antimony (P4/mmm); PBEsol; density of states within about 0.4 eV of the Fermi level: 0.481 states/eV per atom; highest zone-centre vibration of the computed cell: 106.2 cm⁻¹
AgIn3As2S2 (P-4m2), at 3 GPa; HSE06; lattice constant a: 4.163 Å; lattice constant c: 11.73 Å; density: 5.444 g/cm³; mean distance to the nearest neighbour: 2.530 Å; shortest distance from In to its first shell of neighbours: 2.492 Å; longest distance from In to its first shell of neighbours: 2.586 Å
AuF2 (Cmce), +2% uniaxial strain along [001]; HSE06+D3(BJ); density of states within about 0.2 eV of the Fermi level: 0.269 states/eV per atom; energy relative to the unstrained cell: 0.362 meV/atom; uniaxial stress, positive in tension: 0.397 GPa
Hf3Ru2Pd (P4/mmm); r2SCAN+rVV10; energy of formation: -0.76 eV/atom
Ba3Rh6ZnCd2 (C2/m); PET-OMat-S (machine-learned potential); energy of formation: -0.18 eV/atom
EuAgSeF (P4/nmm), +1% uniaxial deformation along [110]; SOGGA; density of states within about 0.2 eV of the Fermi level: 2.515 states/eV per atom; spin polarisation near the Fermi level: 98.61 %; largest spin moment on one atom: 6.586 μB; energy relative to the unstrained cell: 0.432 meV/atom; uniaxial stress, positive in tension: 0.818 GPa
RuW2AlN4 (P3m1); HSE06; density of states within about 0.2 eV of the Fermi level: 0.384 states/eV per atom
Cs2Na3LiBiAs (Pm); HSE06; calculated smallest direct gap: 0.577 eV